crystal & space group & method & result \\
\hline
Zn2SeS & P-42c & r²SCAN+rVV10 & shear modulus 32 GPa; Young's modulus 85 GPa \\
bismuth ruthenium oxide (BiRu2O5) & P-1 & r²SCAN+rVV10 & volume 12.1 Å³/atom \\
Ti-Mn-Al compound Ti2MnAl & Fm-3m & r2SCAN meta-GGA & largest atomic moment 0.85 μB; magnetisation 0.01 T; size of the spin polarisation at Fermi level 18 % \\
copper cobalt oxide (CuCo3O4) & P21/m & r²SCAN+U & volume 9.8 Å³/atom \\
ZnCo3Fe7GeO16 & Cm & r²SCAN+U & energy of formation -1.61 eV/atom \\
hafnium palladium germanide (HfPdGe) & Pnma & r2SCAN meta-GGA & shear modulus 83 GPa; Young's modulus 214 GPa \\
Y2Zn2O5 & Pnma & r2SCAN meta-GGA & volume 14.0 Å³/atom \\
nickel scandium niobium oxide (Ni2ScNbO6) & R3 & r²SCAN+U & density 5.35 g/cm³; energy above competing phases 76 meV/atom \\